Q: What does PBEsol give for ZrSnO4 (Cmmm) (-1% biaxial strain in the (010) plane)?
A: The maximum first-shell bond length around tin is 2.078 Å.